1. Si substituting for Sc at the Σ5 (210)[001] symmetric tilt grain boundary in L12 Al$_3$Sc, areal solute density 0.89 atoms/nm²: PBEsol (remark: not checked against measurements) segregation energy at the most favorable site relative to the corresponding bulk Al$_3$Sc site, negative if segregating -1.07 eV